Calculated properties

- zinc at the Σ5 (310)[001] symmetric tilt grain boundary in fcc aluminum, one solute atom per 1.01 nm²: r2SCAN meta-GGA (remark: not checked against measurements) E_seg^FS (substitutional site in bulk Al → most stable site on either fracture surface, negative = bound) -0.32 eV